DFT results

The (100) surface of TaGa2Al (I4/mmm) (15.2-Å-thick slab) was studied in r²SCAN+SOC, where its density of states within about 0.2 eV of the Fermi level equals 0.335 states/eV per atom.
Within AM05, the (11-20) surface of MgCdZn3Te5 (R3m) (6.6 Å film) is found to have an ionization energy of 5.30 eV.
Within TM, substitutional W on the Ta site (6-fold site) in ZrTa2 (P6_3/mmc) (1 in every 24 substituted) (remark: doubtful: it includes the strain energy of another functional's geometry) is found to have a substitution energy of -0.30 eV.
SnSi4C5 (Cm) was studied in HSE06@PBE, where its computed widest gap near the Fermi level equals 1.860 eV and its computed gap between filled and empty levels equals 1.860 eV.